Q: What does hybrid DFT (HSE06) give for KZnAuSe2 [Cmme]?
A: The calculated band gap is 2.14 eV.

Task: estimate the DFT (r2SCAN) result for TiNi6Al [P4/mmm].
Answer: volume scaling exponent of the magnetic moment 1.42 and bulk modulus 209 GPa

Q: What does DFT (r2SCAN) give for the sodium manganese rhodium selenide Na₃MnRh₂Se₆ [C2/m]?
A: The magnetisation μ_0M is 0.19 T and the P(E_F) is 100 %.

Task: estimate the DFT (r2SCAN) result for HfVFe intermetallic [Imma] (remark: metallic, and in good metals electrons carry most of the heat).
Answer: K/G 1.73, P-wave velocity V_P 4.79 km/s, shear wave velocity 2.74 km/s, average sound velocity 3.04 km/s, Debye characteristic temperature 365 K and theoretical minimum κ_L 0.93 W/(m K)

Task: estimate the DFT (r2SCAN) result for BaAl2Si2 [P-3m1].
Answer: E_f -0.34 eV/atom

Task: estimate the DFT (r2SCAN) result for Ti3Rh6Al [P21/m].
Answer: EFG tensor eigenvalue V_zz for Al -1.08 ×10²¹ V/m², electric field gradient asymmetry η at the aluminum nucleus 0.84, size of the Al NMR quadrupolar coupling C_Q 3.83 MHz and highest nuclear quadrupole resonance frequency of aluminum 1.04 MHz

Q: What does r2SCAN+rVV10 give for (C₄H₄N₂)(C₄H₄O₄) [P-1]?
A: The electron effective mass for density of states calculations is 3.3 m₀, the N_C (300 K) is 1.5e+20 cm^-3, the energy separation between the two lowest conduction bands is 0.26 eV, the valence-band hole effective mass is 7.9 m₀, the valence band DOS mass is 13 m₀ and the valence band effective density of states N_v at 300 K is 1.1e+21 cm^-3.

Q: What does DFT (r2SCAN) give for the tantalum cobalt carbide Ta₄Co₂C [Fd-3m]?
A: The plasma energy ħω_p is 1.98 eV, the Fermi velocity v_F (rms) is 1.88 ×10⁵ m/s, the product of resistivity and mean free path is 27.9 ×10⁻¹⁶ Ω m² and the transport spin polarisation is 33 %.